First-principles data

| compound | system | theory | remark | IR band intensity per simulation cell (electric field along the surface normal) [km/mol] |
|---|---|---|---|---|
| a-SiO2 with 4.1 surface OH sites per nm² | band of the Hf-N stretch of N bonded to two C and Hf (the highest in wavenumber of 3 such; one mode per cell) at the reacting site after the step O-H* + Hf(NEtMe)4 → O-Hf(NEtMe)3* + HNEtMe, cell area 1.5 nm² | r2SCAN+rVV10 | not checked against measurements; one small patch, and a learned potential made the glass; the product may have lower forms | 3.4 |